Relaxed structures from a DFT study of NH2 adsorbed on Ru(10-15) precovered with 2.2 tmm per nm²

They can include metastable forms and reference structures, such as a clean host or a free molecule. Learned potentials proposed many of the starting structures, and made any amorphous part.

A slab (C12H20NRu80), relaxed in rev-vdW-DF2 with the first 40 atoms held:
113
Lattice="12.5651 0 0 -1.1695 10.7792 0 0 0 22.5" pbc="T T F"
Ru 6.883 0.747 6
Ru 6.591 3.442 6
Ru 6.299 6.136 6
Ru 6.006 8.831 6
Ru 0.308 0.034 6.134
Ru 0.016 2.728 6.134
Ru -0.276 5.423 6.134
Ru -0.569 8.118 6.134
Ru 4.544 1.856 6.804
Ru 4.252 4.551 6.804
Ru 3.96 7.246 6.804
Ru 3.667 9.941 6.804
Ru 10.535 1.143 6.937
Ru 10.242 3.838 6.937
Ru 9.95 6.533 6.937
Ru 9.657 9.227 6.937
Ru 2.498 0.271 7.607
Ru 2.205 2.966 7.607
Ru 1.913 5.661 7.607
Ru 1.621 8.355 7.607
Ru 8.196 2.252 7.741
Ru 7.903 4.947 7.741
Ru 7.611 7.642 7.741
Ru 7.318 10.337 7.741
Ru 0.159 1.381 8.411
Ru -0.134 4.075 8.411
Ru -0.426 6.77 8.411
Ru -0.718 9.465 8.411
Ru 6.149 0.667 8.544
Ru 5.857 3.362 8.544
Ru 5.564 6.057 8.544
Ru 5.272 8.752 8.544
Ru 10.385 2.49 9.214
Ru 10.092 5.185 9.214
Ru 9.8 7.88 9.214
Ru 9.508 10.574 9.214
Ru 3.81 1.777 9.348
Ru 3.518 4.471 9.348
Ru 3.225 7.166 9.348
Ru 2.933 9.861 9.348
Ru 8.339 0.909 10.019
Ru 8.055 3.602 10.016
Ru 7.76 6.289 10.014
Ru 7.471 8.992 10.009
Ru 1.766 0.195 10.13
Ru 1.47 2.881 10.113
Ru 1.181 5.58 10.132
Ru 0.879 8.272 10.128
Ru 5.987 2.014 10.786
Ru 5.698 4.71 10.799
Ru 5.424 7.401 10.774
Ru 5.119 10.108 10.77
Ru 11.969 1.293 10.92
Ru 11.702 3.989 10.919
Ru 11.38 6.706 10.93
Ru 11.097 9.377 10.954
Ru 3.921 0.449 11.636
Ru 3.63 3.126 11.62
Ru 3.345 5.819 11.606
Ru 3.035 8.517 11.635
Ru 9.645 2.409 11.714
Ru 9.325 5.097 11.745
Ru 9.03 7.803 11.724
Ru 8.787 10.503 11.691
Ru 1.537 1.524 12.335
Ru 0.993 6.911 12.325
Ru 0.721 9.671 12.326
Ru 1.329 4.271 12.367
Ru 6.664 8.856 12.446
Ru 7.585 0.796 12.5
Ru 7.265 3.529 12.465
Ru 6.984 6.198 12.469
Ru 11.82 2.696 13.125
Ru 11.496 5.263 13.097
Ru 11.059 10.761 13.142
Ru 4.711 7.35 13.22
Ru 11.306 8.045 13.167
Ru 4.396 9.971 13.236
Ru 5.304 1.947 13.314
Ru 4.959 4.658 13.325
C 1.909 4.758 14.425
C 8.32 0.593 14.536
N 11.347 3.951 14.748
H 1.431 5.716 14.704
H 7.775 10.479 14.659
H 8.852 1.52 14.78
C 3.339 4.77 14.789
H 8.892 8.39 14.756
C 9.912 8.021 14.886
C 6.964 0.48 15.017
H 3.497 2.622 14.987
C 4.071 3.559 15.043
H 1.41 3.937 14.963
C 4.117 5.989 14.962
H 3.504 6.927 14.969
C -0.301 8.33 15.144
H 10.412 3.845 15.152
C 10.965 8.945 15.199
H 0.588 8.961 15.242
C 5.182 9.966 15.23
C 10.772 10.395 15.217
C 6.197 1.678 15.261
H 9.979 6.998 15.269
H 5.873 9.14 15.44
H 6.792 2.572 15.492
H 12.029 4.038 15.508
H 9.766 10.72 15.512
H -0.196 7.322 15.557
H 0.161 0.175 15.744
H 4.811 3.596 15.846
H 4.88 5.983 15.751
H 5.353 1.53 15.947
H 4.294 9.966 15.877

A slab (C12H20NRu80), relaxed in rev-vdW-DF2 with the first 40 atoms held:
113
Lattice="12.5651 0 0 -1.1695 10.7792 0 0 0 22.5" pbc="T T F"
Ru 6.883 0.747 6
Ru 6.591 3.442 6
Ru 6.299 6.136 6
Ru 6.006 8.831 6
Ru 0.308 0.034 6.134
Ru 0.016 2.728 6.134
Ru -0.276 5.423 6.134
Ru -0.569 8.118 6.134
Ru 4.544 1.856 6.804
Ru 4.252 4.551 6.804
Ru 3.96 7.246 6.804
Ru 3.667 9.941 6.804
Ru 10.535 1.143 6.937
Ru 10.242 3.838 6.937
Ru 9.95 6.533 6.937
Ru 9.657 9.227 6.937
Ru 2.498 0.271 7.607
Ru 2.205 2.966 7.607
Ru 1.913 5.661 7.607
Ru 1.621 8.355 7.607
Ru 8.196 2.252 7.741
Ru 7.903 4.947 7.741
Ru 7.611 7.642 7.741
Ru 7.318 10.337 7.741
Ru 0.159 1.381 8.411
Ru -0.134 4.075 8.411
Ru -0.426 6.77 8.411
Ru -0.718 9.465 8.411
Ru 6.149 0.667 8.544
Ru 5.857 3.362 8.544
Ru 5.564 6.057 8.544
Ru 5.272 8.752 8.544
Ru 10.385 2.49 9.214
Ru 10.092 5.185 9.214
Ru 9.8 7.88 9.214
Ru 9.508 10.574 9.214
Ru 3.81 1.777 9.348
Ru 3.518 4.471 9.348
Ru 3.225 7.166 9.348
Ru 2.933 9.861 9.348
Ru 8.343 0.903 10.018
Ru 8.058 3.601 10.016
Ru 7.765 6.296 10.029
Ru 7.471 8.994 10.018
Ru 1.764 0.196 10.126
Ru 1.478 2.881 10.115
Ru 1.19 5.59 10.129
Ru 0.88 8.271 10.12
Ru 5.996 2.015 10.77
Ru 5.703 4.715 10.774
Ru 5.424 7.408 10.752
Ru 5.117 10.101 10.777
Ru 11.967 1.297 10.928
Ru 11.693 3.996 10.941
Ru 11.386 6.696 10.946
Ru 11.095 9.375 10.952
Ru 3.915 0.432 11.624
Ru 3.628 3.124 11.65
Ru 3.345 5.808 11.64
Ru 3.041 8.515 11.636
Ru 9.647 2.406 11.705
Ru 9.337 5.094 11.721
Ru 9.032 7.803 11.725
Ru 8.773 10.498 11.702
Ru 1.547 1.528 12.34
Ru 1.317 4.237 12.311
Ru 1.001 6.89 12.336
Ru 0.714 9.655 12.322
Ru 7.58 0.849 12.504
Ru 7.238 3.534 12.455
Ru 6.97 6.216 12.491
Ru 6.665 8.878 12.454
Ru 11.885 2.709 13.134
Ru 11.617 5.278 13.124
Ru 11.054 10.756 13.138
Ru 4.628 7.353 13.242
Ru 11.303 8.041 13.17
Ru 4.412 9.998 13.241
Ru 5.255 1.935 13.253
Ru 5.013 4.648 13.314
C 8.181 1.051 14.586
H 8.861 8.426 14.723
H 8.953 0.301 14.783
H 8.518 2.074 14.799
N 11.445 3.957 14.77
C 6.472 5.255 14.922
H 7.191 6.095 14.858
C 9.874 8.037 14.865
C 6.845 0.719 15.03
H 10.518 3.852 15.193
C -0.338 8.336 15.159
C 10.929 8.954 15.195
C 5.296 10.117 15.179
C 10.738 10.404 15.208
C 5.881 1.762 15.286
H 6.934 4.348 15.314
C 4.137 4.579 15.337
C 5.122 5.62 15.303
C 4.771 7.038 15.331
H 9.927 7.015 15.252
H 0.551 8.964 15.265
H 6.141 9.432 15.309
H 3.092 4.885 15.44
H -0.419 4.011 15.513
H 9.728 10.728 15.492
H -0.236 7.325 15.565
H 0.121 0.186 15.743
H 6.302 2.693 15.674
H 3.767 7.248 15.731
H 4.984 1.44 15.835
H 4.375 3.61 15.767
H 5.536 7.665 15.798
H 4.461 9.912 15.865

A slab (C12H20NRu80), relaxed in rev-vdW-DF2 with the first 40 atoms held:
113
Lattice="12.5651 0 0 -1.1695 10.7792 0 0 0 22.5" pbc="T T F"
Ru 6.883 0.747 6
Ru 6.591 3.442 6
Ru 6.299 6.136 6
Ru 6.006 8.831 6
Ru 0.308 0.034 6.134
Ru 0.016 2.728 6.134
Ru -0.276 5.423 6.134
Ru -0.569 8.118 6.134
Ru 4.544 1.856 6.804
Ru 4.252 4.551 6.804
Ru 3.96 7.246 6.804
Ru 3.667 9.941 6.804
Ru 10.535 1.143 6.937
Ru 10.242 3.838 6.937
Ru 9.95 6.533 6.937
Ru 9.657 9.227 6.937
Ru 2.498 0.271 7.607
Ru 2.205 2.966 7.607
Ru 1.913 5.661 7.607
Ru 1.621 8.355 7.607
Ru 8.196 2.252 7.741
Ru 7.903 4.947 7.741
Ru 7.611 7.642 7.741
Ru 7.318 10.337 7.741
Ru 0.159 1.381 8.411
Ru -0.134 4.075 8.411
Ru -0.426 6.77 8.411
Ru -0.718 9.465 8.411
Ru 6.149 0.667 8.544
Ru 5.857 3.362 8.544
Ru 5.564 6.057 8.544
Ru 5.272 8.752 8.544
Ru 10.385 2.49 9.214
Ru 10.092 5.185 9.214
Ru 9.8 7.88 9.214
Ru 9.508 10.574 9.214
Ru 3.81 1.777 9.348
Ru 3.518 4.471 9.348
Ru 3.225 7.166 9.348
Ru 2.933 9.861 9.348
Ru 8.348 0.903 10.01
Ru 8.04 3.595 10.004
Ru 7.77 6.305 10.019
Ru 7.492 8.976 10.032
Ru 1.753 0.188 10.124
Ru 1.48 2.887 10.122
Ru 1.168 5.586 10.113
Ru 0.885 8.273 10.136
Ru 6.005 2.01 10.79
Ru 5.699 4.707 10.806
Ru 5.409 7.402 10.784
Ru 5.126 10.1 10.786
Ru 11.975 1.298 10.94
Ru 11.681 4.006 10.939
Ru 11.393 6.69 10.925
Ru 11.088 9.383 10.955
Ru 3.925 0.427 11.626
Ru 3.646 3.132 11.617
Ru 3.343 5.821 11.602
Ru 3.05 8.511 11.598
Ru 9.643 2.412 11.704
Ru 9.352 5.064 11.679
Ru 8.748 10.503 11.722
Ru 9.01 7.773 11.876
Ru 1.601 1.582 12.32
Ru 1.275 4.202 12.322
Ru 0.714 9.612 12.335
Ru 1.02 6.974 12.414
Ru 7.529 0.82 12.476
Ru 7.271 3.505 12.45
Ru 7.005 6.178 12.501
Ru 6.653 8.939 12.457
Ru 11.952 2.682 13.124
Ru 11.586 5.342 13.105
Ru 11.318 8.046 13.137
Ru 12.171 -0.001 13.172
Ru 4.418 10.068 13.247
Ru 5.326 1.861 13.28
Ru 4.993 4.664 13.313
Ru 4.666 7.299 13.31
C 8.622 7.239 13.994
H 7.828 6.441 14.257
C 1.696 7.354 14.496
H 8.263 8.159 14.486
H 9.661 0.691 14.565
H 9.405 4.668 14.594
C 9.908 6.783 14.607
C 10.237 5.375 14.722
C 10.608 0.177 14.754
N 5.155 3.207 14.827
C 3.139 7.377 14.816
H 1.218 8.296 14.811
H 3.3 5.247 15.022
H 1.204 6.515 15.014
C 3.899 8.621 14.954
H 3.253 9.54 14.979
C 3.901 6.168 15.063
C 0.422 0.305 15.203
C 11.722 0.987 15.166
C 11.6 2.44 15.193
C 10.783 7.758 15.198
H 9.318 9.952 15.155
H 1.324 0.906 15.351
H 10.591 2.797 15.433
H 4.313 3.096 15.403
H 5.971 3.279 15.44
H 10.888 5.13 15.576
H 10.338 8.658 15.621
H -0.697 10.08 15.625
H 4.673 8.646 15.732
H -0.182 2.969 15.753
H 11.614 7.362 15.795
H 4.65 6.185 15.862

A slab (C12H20NRu80), relaxed in rev-vdW-DF2 with the first 40 atoms held:
113
Lattice="12.5651 0 0 -1.1695 10.7792 0 0 0 22.5" pbc="T T F"
Ru 6.883 0.747 6
Ru 6.591 3.442 6
Ru 6.299 6.136 6
Ru 6.006 8.831 6
Ru 0.308 0.034 6.134
Ru 0.016 2.728 6.134
Ru -0.276 5.423 6.134
Ru -0.569 8.118 6.134
Ru 4.544 1.856 6.804
Ru 4.252 4.551 6.804
Ru 3.96 7.246 6.804
Ru 3.667 9.941 6.804
Ru 10.535 1.143 6.937
Ru 10.242 3.838 6.937
Ru 9.95 6.533 6.937
Ru 9.657 9.227 6.937
Ru 2.498 0.271 7.607
Ru 2.205 2.966 7.607
Ru 1.913 5.661 7.607
Ru 1.621 8.355 7.607
Ru 8.196 2.252 7.741
Ru 7.903 4.947 7.741
Ru 7.611 7.642 7.741
Ru 7.318 10.337 7.741
Ru 0.159 1.381 8.411
Ru -0.134 4.075 8.411
Ru -0.426 6.77 8.411
Ru -0.718 9.465 8.411
Ru 6.149 0.667 8.544
Ru 5.857 3.362 8.544
Ru 5.564 6.057 8.544
Ru 5.272 8.752 8.544
Ru 10.385 2.49 9.214
Ru 10.092 5.185 9.214
Ru 9.8 7.88 9.214
Ru 9.508 10.574 9.214
Ru 3.81 1.777 9.348
Ru 3.518 4.471 9.348
Ru 3.225 7.166 9.348
Ru 2.933 9.861 9.348
Ru 8.346 0.898 10.008
Ru 8.052 3.599 10.006
Ru 7.758 6.3 10.012
Ru 7.467 8.994 10.004
Ru 1.76 0.192 10.123
Ru 1.472 2.884 10.123
Ru 1.183 5.583 10.125
Ru 0.881 8.276 10.112
Ru 6.002 2.012 10.793
Ru 5.708 4.711 10.788
Ru 5.41 7.407 10.788
Ru 5.134 10.1 10.782
Ru 11.972 1.321 10.925
Ru 11.391 6.674 10.918
Ru 11.093 9.39 10.891
Ru 11.682 3.982 10.959
Ru 3.917 0.436 11.634
Ru 3.634 3.125 11.631
Ru 3.339 5.833 11.632
Ru 3.047 8.513 11.613
Ru 9.619 2.4 11.717
Ru 9.329 5.106 11.719
Ru 9.048 7.796 11.73
Ru 8.758 10.492 11.737
Ru 1.593 1.544 12.318
Ru 1.302 4.257 12.321
Ru 0.998 6.894 12.312
Ru 0.676 9.617 12.381
Ru 7.545 0.837 12.467
Ru 7.292 3.518 12.45
Ru 6.986 6.17 12.452
Ru 6.726 8.887 12.517
Ru 11.611 5.366 13.103
Ru 11.211 8.01 13.092
Ru 10.927 10.73 13.1
Ru 11.893 2.673 13.178
Ru 4.398 10.112 13.234
Ru 5.306 1.863 13.277
Ru 4.987 4.68 13.264
Ru 4.75 7.303 13.345
C 1.068 9.643 14.534
H 9.351 2.683 14.621
H 1.758 8.821 14.75
C 7.111 8.751 14.663
C 10.41 2.492 14.817
N 4.931 3.247 14.78
H 1.481 10.628 14.786
H 8.009 8.152 14.86
C 10.798 4.99 15.028
H 9.708 5.115 15.045
C -0.305 9.412 14.959
H 7.234 9.788 15.005
C 11.257 3.606 15.123
C -0.775 8.064 15.146
C 5.857 8.123 15.098
C 4.626 8.894 15.056
H 4.007 3.142 15.212
C 0.093 3.293 15.192
H 4.775 10.011 15.226
C 11.374 10.534 15.177
H 10.621 1.522 15.271
H 0.799 4.122 15.301
H 6.606 6.104 15.349
C 5.702 6.718 15.305
H 0 7.325 15.369
H 0.481 0.654 15.535
H 5.644 3.32 15.509
H 3.772 8.533 15.641
H 0.406 2.372 15.682
H 11.309 5.676 15.713
H 10.873 7.945 15.739
H 10.449 10.302 15.724
H 4.882 6.373 15.941

A slab (C12H20NRu80), relaxed in rev-vdW-DF2 with the first 40 atoms held:
113
Lattice="12.5651 0 0 -1.1695 10.7792 0 0 0 22.5" pbc="T T F"
Ru 6.883 0.747 6
Ru 6.591 3.442 6
Ru 6.299 6.136 6
Ru 6.006 8.831 6
Ru 0.308 0.034 6.134
Ru 0.016 2.728 6.134
Ru -0.276 5.423 6.134
Ru -0.569 8.118 6.134
Ru 4.544 1.856 6.804
Ru 4.252 4.551 6.804
Ru 3.96 7.246 6.804
Ru 3.667 9.941 6.804
Ru 10.535 1.143 6.937
Ru 10.242 3.838 6.937
Ru 9.95 6.533 6.937
Ru 9.657 9.227 6.937
Ru 2.498 0.271 7.607
Ru 2.205 2.966 7.607
Ru 1.913 5.661 7.607
Ru 1.621 8.355 7.607
Ru 8.196 2.252 7.741
Ru 7.903 4.947 7.741
Ru 7.611 7.642 7.741
Ru 7.318 10.337 7.741
Ru 0.159 1.381 8.411
Ru -0.134 4.075 8.411
Ru -0.426 6.77 8.411
Ru -0.718 9.465 8.411
Ru 6.149 0.667 8.544
Ru 5.857 3.362 8.544
Ru 5.564 6.057 8.544
Ru 5.272 8.752 8.544
Ru 10.385 2.49 9.214
Ru 10.092 5.185 9.214
Ru 9.8 7.88 9.214
Ru 9.508 10.574 9.214
Ru 3.81 1.777 9.348
Ru 3.518 4.471 9.348
Ru 3.225 7.166 9.348
Ru 2.933 9.861 9.348
Ru 8.371 0.893 10.026
Ru 8.051 3.603 10.012
Ru 7.752 6.291 10.003
Ru 7.475 8.998 10.018
Ru 1.761 0.198 10.131
Ru 1.462 2.888 10.122
Ru 1.176 5.585 10.12
Ru 0.882 8.273 10.121
Ru 6.003 2.009 10.789
Ru 5.702 4.715 10.8
Ru 5.408 7.4 10.796
Ru 5.123 10.101 10.785
Ru 11.683 3.987 10.933
Ru 11.404 6.702 10.929
Ru 11.088 9.382 10.936
Ru 11.97 1.294 10.967
Ru 3.926 0.422 11.634
Ru 3.638 3.131 11.606
Ru 3.352 5.818 11.612
Ru 3.048 8.514 11.592
Ru 9.63 2.416 11.719
Ru 9.341 5.117 11.713
Ru 9.065 7.765 11.674
Ru 8.728 10.477 11.856
Ru 1.609 1.529 12.342
Ru 1.294 4.248 12.318
Ru 0.686 9.657 12.33
Ru 1.013 6.942 12.402
Ru 7.508 0.85 12.467
Ru 7.269 3.53 12.456
Ru 6.97 6.174 12.475
Ru 6.706 8.897 12.49
Ru 11.614 5.361 13.108
Ru 11.274 8.043 13.108
Ru 11.879 2.688 13.176
Ru 4.404 10.077 13.247
Ru 11.088 10.742 13.15
Ru 5.311 1.861 13.277
Ru 5.028 4.682 13.318
Ru 4.673 7.305 13.312
C 8.337 9.934 13.981
H 7.543 9.133 14.239
H 9.145 0.075 14.47
H 9.325 3.343 14.516
C 1.685 7.288 14.496
H 9.104 7.368 14.612
C 9.614 9.479 14.605
C 10.277 2.845 14.725
C 9.935 8.075 14.733
N 5.123 3.204 14.821
C 3.127 7.371 14.814
H 1.167 8.209 14.813
C 3.854 8.636 14.938
H 3.182 9.536 14.939
H 1.238 6.429 15.015
H 10.165 1.842 15.13
H 3.335 5.251 15.057
C 3.915 6.185 15.078
C 0.076 3.025 15.224
C 11.364 3.679 15.157
C 11.208 5.129 15.166
C 10.491 10.455 15.194
H 4.267 3.097 15.376
H 0.961 3.648 15.391
H 10.184 5.463 15.376
H 5.923 3.274 15.455
H 11.215 0.581 15.605
H 0.145 2.023 15.649
H 10.598 7.833 15.581
H 4.614 8.69 15.728
H -0.608 5.681 15.751
H 11.309 10.058 15.806
H 4.675 6.228 15.865

A slab (C12H18Ru80), relaxed in rev-vdW-DF2 with the first 40 atoms held:
110
Lattice="12.5651 0 0 -1.1695 10.7792 0 0 0 22.5" pbc="T T F"
Ru 6.883 0.747 6
Ru 6.591 3.442 6
Ru 6.299 6.136 6
Ru 6.006 8.831 6
Ru 0.308 0.034 6.134
Ru 0.016 2.728 6.134
Ru -0.276 5.423 6.134
Ru -0.569 8.118 6.134
Ru 4.544 1.856 6.804
Ru 4.252 4.551 6.804
Ru 3.96 7.246 6.804
Ru 3.667 9.941 6.804
Ru 10.535 1.143 6.937
Ru 10.242 3.838 6.937
Ru 9.95 6.533 6.937
Ru 9.657 9.227 6.937
Ru 2.498 0.271 7.607
Ru 2.205 2.966 7.607
Ru 1.913 5.661 7.607
Ru 1.621 8.355 7.607
Ru 8.196 2.252 7.741
Ru 7.903 4.947 7.741
Ru 7.611 7.642 7.741
Ru 7.318 10.337 7.741
Ru 0.159 1.381 8.411
Ru -0.134 4.075 8.411
Ru -0.426 6.77 8.411
Ru -0.718 9.465 8.411
Ru 6.149 0.667 8.544
Ru 5.857 3.362 8.544
Ru 5.564 6.057 8.544
Ru 5.272 8.752 8.544
Ru 10.385 2.49 9.214
Ru 10.092 5.185 9.214
Ru 9.8 7.88 9.214
Ru 9.508 10.574 9.214
Ru 3.81 1.777 9.348
Ru 3.518 4.471 9.348
Ru 3.225 7.166 9.348
Ru 2.933 9.861 9.348
Ru 8.344 0.905 10.016
Ru 8.055 3.602 10.013
Ru 7.765 6.295 10.028
Ru 7.471 8.994 10.017
Ru 1.768 0.193 10.122
Ru 1.478 2.884 10.117
Ru 1.192 5.587 10.13
Ru 0.883 8.275 10.113
Ru 5.993 2.015 10.77
Ru 5.703 4.716 10.773
Ru 5.422 7.406 10.752
Ru 5.116 10.101 10.776
Ru 11.966 1.302 10.935
Ru 11.678 3.997 10.93
Ru 11.385 6.692 10.946
Ru 11.101 9.376 10.947
Ru 3.918 0.433 11.624
Ru 3.344 5.804 11.643
Ru 3.045 8.514 11.636
Ru 9.639 2.407 11.724
Ru 3.627 3.126 11.651
Ru 9.33 5.092 11.739
Ru 9.033 7.806 11.726
Ru 8.773 10.493 11.705
Ru 1.566 1.523 12.333
Ru 1.273 4.231 12.328
Ru 1.014 6.904 12.327
Ru 0.718 9.654 12.319
Ru 7.579 0.848 12.502
Ru 7.242 3.534 12.452
Ru 6.968 6.218 12.491
Ru 6.664 8.877 12.453
Ru 11.876 2.68 13.087
Ru 11.598 5.31 13.08
Ru 11.062 10.752 13.132
Ru 4.628 7.351 13.245
Ru 11.312 8.045 13.163
Ru 4.412 9.998 13.239
Ru 5.257 1.935 13.256
Ru 5.016 4.648 13.314
C 8.184 1.031 14.585
H 8.887 8.38 14.739
H 8.945 0.268 14.777
H 8.539 2.047 14.801
C 6.461 5.26 14.932
H 7.177 6.102 14.869
C 9.907 8.008 14.875
C 6.846 0.712 15.029
C -0.308 8.343 15.149
C 10.952 8.941 15.193
H 0.573 8.985 15.247
C 5.286 10.113 15.181
C 10.743 10.391 15.203
C 5.89 1.763 15.285
H 6.927 4.354 15.321
C 4.129 4.571 15.33
C 5.107 5.618 15.306
C 4.747 7.033 15.334
H 9.975 6.99 15.271
H 6.126 9.422 15.316
H 3.08 4.864 15.426
H 9.729 10.7 15.489
H -0.184 7.335 15.555
H 0.116 0.179 15.746
H 6.32 2.691 15.669
H 3.737 7.235 15.723
H 4.992 1.448 15.838
H 4.373 3.602 15.761
H 5.502 7.664 15.811
H 4.447 9.916 15.864
